First-principles data

According to HSE06-D3//r2SCAN+rVV10, NF3 adsorbed on bare α-quartz SiO2(0001), closed by siloxane bridges (coverage 0.70 per nm², intact) (remark: not checked against measurements) has an adsorption energy (negative if bound) of -0.12 eV.